Computed values

Calculations on RuTeCl in P1 with r2SCAN+rVV10 yield a cell volume per atom of 23.1 Å^3/atom.
Calculations on trigonal Cd4Hg2S3Se3 in P3m1 (external pressure of 3 GPa) with MACE-MPA-0 (machine-learned potential) yield a cell volume per atom of 26.9 Å^3/atom.